{"compound": "titanium", "space_group": "P63/mmc", "system": "point defect Fe_{Ti}", "method": "RPBE on r2SCAN geometries", "remark": "not checked against measurements", "Fe defect formation energy (reference: elemental bulk Fe) [eV]": 0.43}